Formula & Space group & Case & Method & Result \\
\hline
WO2 & - & (100) surface slab, thickness ~10 Å, Se replacing the outermost O atoms & GGA-PBE & mean distance to the nearest neighbour 2.049 Å; height between the outermost atoms 11.62 Å; distance from a replaced site to the nearest atom of the rest of the film 2.515 Å \\
KSnAs & P63mc & (10-10) facet, 10.7-Å-thick slab & r²SCAN & mean distance to the nearest neighbour 2.884 Å; distance between the film's outermost nuclei 9.945 Å; shortest distance between two atoms 2.641 Å \\
Co2AlSi2 & P-3m1 & (11-20) facet, 3.9-Å-thick slab & GGA-PBEsol & mean distance to the nearest neighbour 2.304 Å; distance between the film's outermost nuclei 2.273 Å; shortest distance between two atoms 2.274 Å \\
ordered PbSe0.5Te0.5 & R-3m & (11-20) facet, 8.8-Å-thick slab & DFT-LDA & mean distance to the nearest neighbour 2.874 Å; distance between the film's outermost nuclei 6.782 Å; shortest distance between two atoms 2.828 Å \\
Si5C & P3m1 & (11-20) surface, 7.2 Å film & GGA-PBE & mean distance to the nearest neighbour 2.113 Å; distance between the film's outermost nuclei 6.508 Å; shortest distance between two atoms 1.829 Å \\
LaBiAl2O6 & I-42m & (100) facet, 10.7-Å-thick slab & GGA-PBE & mean distance to the nearest neighbour 1.986 Å; distance between the film's outermost nuclei 10.11 Å; shortest distance between two atoms 1.824 Å \\
C54 TiGe2 & - & (001) facet, 10.9-Å-thick slab & r²SCAN & mean distance to the nearest neighbour 2.619 Å; distance between the film's outermost nuclei 9.032 Å; shortest distance between two atoms 2.569 Å \\
MoGe2 & Pnma & (001) facet, 8.5-Å-thick slab & GGA-PBEsol & mean distance to the nearest neighbour 2.568 Å; distance between the film's outermost nuclei 6.926 Å; shortest distance between two atoms 2.513 Å \\
Ge2N2O & Cmc21 & (010) facet, 8.7-Å-thick slab & GGA-PBEsol & mean distance to the nearest neighbour 1.770 Å; distance between the film's outermost nuclei 7.295 Å; shortest distance between two atoms 1.719 Å \\
RuNi & R-3m & (10-10) surface, 6.0 Å film & GGA-PBE & mean distance to the nearest neighbour 2.503 Å; distance between the film's outermost nuclei 5.075 Å; shortest distance between two atoms 2.441 Å \\
FeSb & P63/mmc & (11-20) surface, 4.0 Å film & GGA-PBE & mean distance to the nearest neighbour 2.542 Å; distance between the film's outermost nuclei 2.853 Å; shortest distance between two atoms 2.502 Å \\
Mg2Pb & - & (110) surface slab, thickness ~10 Å, Sn replacing the outermost Pb atoms & GGA-PBE & mean distance to the nearest neighbour 2.940 Å; height between the outermost atoms 7.492 Å; distance from a replaced site to the nearest atom of the rest of the film 2.911 Å \\